First-principles data

At the MACE-MPA-0 (machine-learned potential) level, LaCrO₄ [C2/c] shows a volume of 13.8 Å³/atom. According to MACE-MPA-0 (machine-learned potential), MgHg3S2Se2 [R3m] (+1% biaxial strain in the (0001) plane) has a volume of 28.4 Å³/atom. At the r²SCAN level, Na₂PtC₆N₆ [P3̄1m] (+1.5% biaxial strain in the (0001) plane) shows a calculated energy band gap of 5.91 eV. According to rVV10, Ge₂H₆O₂Se [Cmcm] (remark: without LO-TO splitting) has a maximum zone-center phonon frequency (no LO-TO splitting) of 2133 cm^-1. At the optPBE-vdW level, Y₂Mo₂O₇ pyrochlore shows a magnetic moment of 0.36 Bohr magnetons per atom. At the HSE06+D3 level, C2HCl5 [Pnma] (at 1 GPa) shows a cell parameter a of 10.37 Å, a lattice constant b of 10.38 Å, a cell parameter along the c axis of 6.045 Å, a ρ_calc of 2.064 g/cm3, an average nearest-neighbor distance ⟨dNN⟩ of 1.560 Å and a minimum distance from C to its nearest neighbors of 1.089 Å. According to LMBJ, Ga2S3 [Cm] (-0.8% uniaxial strain along [001]) has an electron effective mass of 0.48 m_0. According to GGA-PBEsol, wurtzite InSb (-2.4% uniaxial strain along [0001]) has a calculated energy band gap of 0.00 eV. Experiment gives unstrained InSb (ZnS type, F-43m) a band gap of 0.17 eV (298 K). At the LAK level, PdSn₄ [Ccce] (+3% uniaxial strain along [100]) shows a DOS near EF (about ±0.2 eV) of 0.358 states/eV per atom. At the GGA-PBEsol level, NaCuC₂ [P4/mmm] shows an orientationally averaged effective hole mass (harmonic average) of 1.585 m_0, a Hill shear modulus of 22.75 GPa, a polycrystalline Young's modulus (Hill) of 58.63 GPa, an elastic stiffness coefficient c11 of 42.68 GPa and an elastic stiffness coefficient c12 of 14.89 GPa. According to PET-MAD-S 1.6 (machine-learned potential), Fr₄CdP₂ [R3̄m] has a volume of 45.8 Å³/atom. At the HISS level, C₄H₁₂Br₄FeP [F4̄3m] (at 1 GPa) shows an orientationally averaged effective hole mass (harmonic average) of 0.925 m_0 and a highest spin magnetic moment among all atomic sites of 4.060 Bohr magnetons.